First-principles data

According to optB86b-vdW, tetragonal perovskite PbVO3 ((100)-layered antiferromagnetic order) (remark: doubtful: it includes the strain energy of another functional's geometry) has an energy relative to the ferromagnetic start of -2.57 meV per V atom. At the DFT-LDA level, zirconium vanadium platinum silicide (ZrVPt2Si2) in Pmn21 (without spin polarization) (remark: doubtful: it includes the strain energy of another functional's geometry) shows an energy relative to the ferromagnetic start of 7.66 meV per V atom. At the DFT (PBEsol) level, tungsten vanadium oxide (WVO4) in Cmmm ((110)-layered antiferromagnetic order) (remark: doubtful: it includes the strain energy of another functional's geometry) shows an energy relative to the ferromagnetic start of -41.09 meV per V atom. According to r2SCAN meta-GGA, vanadium tin telluride (VSnTe4) in P3m1 (without spin polarization) (remark: doubtful: it includes the strain energy of another functional's geometry) has an energy relative to the ferromagnetic start of 624.6 meV per V atom. At the DFT-LDA level, indium vanadium selenide (InVSe4) in P21/c (without spin polarization) (remark: doubtful: it includes the strain energy of another functional's geometry) shows an energy relative to the ferromagnetic start of -6.43 meV per V atom. At the optB88-vdW level, Hf3VCN3 in Amm2 ((100)-layered antiferromagnetic order) (remark: doubtful: it includes the strain energy of another functional's geometry) shows an energy relative to the ferromagnetic start of 32.24 meV per V atom. According to r2SCAN meta-GGA, VWO5 in Pmn21 (no spin) (remark: doubtful: it includes the strain energy of another functional's geometry) has an energy relative to the ferromagnetic start of 338.6 meV per V atom. According to DFT-LDA, W2V2Se3Te5 in P3m1 (no spin) (remark: doubtful: it includes the strain energy of another functional's geometry) has an energy relative to the ferromagnetic start of 7.42 meV per V atom. At the DFT (PBE) level, vanadium selenide (V3Se4) in C2/m (without spin polarization) (remark: doubtful: it includes the strain energy of another functional's geometry) shows an energy relative to the ferromagnetic start of 97.28 meV per V atom. At the DFT-LDA level, In2V2O3S3 in C2 (no spin) (remark: doubtful: it includes the strain energy of another functional's geometry) shows an energy relative to the ferromagnetic start of 48.00 meV per V atom. According to rSCAN, sodium lanthanum vanadium oxide (NaLaVO4) in I4mm (without spin polarization) (remark: doubtful: it includes the strain energy of another functional's geometry) has an energy relative to the ferromagnetic start of 140.7 meV per V atom. At the DFT-LDA level, AuVO2 in R-3m (no spin) (remark: doubtful: it includes the strain energy of another functional's geometry) shows an energy relative to the ferromagnetic start of 13.99 meV per V atom. According to DFT-LDA, niobium tungsten vanadium oxide (NbWV2O8) in Cmm2 (without spin polarization) (remark: doubtful: it includes the strain energy of another functional's geometry) has an energy relative to the ferromagnetic start of -1.17 meV per V atom. According to r2SCAN meta-GGA, hafnium vanadium nitride (Hf2VN3) in Immm ((001)-layered antiferromagnetic order) (remark: doubtful: it includes the strain energy of another functional's geometry) has an energy relative to the ferromagnetic start of 66.30 meV per V atom. At the PBE+U level, VNbO4 in Pmma (spins alternating (010) planes) (remark: doubtful: it includes the strain energy of another functional's geometry) shows an energy relative to the ferromagnetic start of 344.7 meV per V atom. At the PBE+D3(BJ) level, VTaSe4 in P-6m2 (no spin) shows an energy relative to the ferromagnetic start of 70.08 meV per V atom.